First-principles data

## Ni2Au3CuSn6 (P-31m), (11-20) surface, 7.2 Å film
AM05 results
E$_{vac}$ − E$_F$: 3.96 eV

## NpTe (neptunium monotelluride) (Fm$\bar{3}$m), (110) facet, film thickness 8.6 Å
r2SCAN+SOC results
E$_{vac}$ − E$_F$: 3.22 eV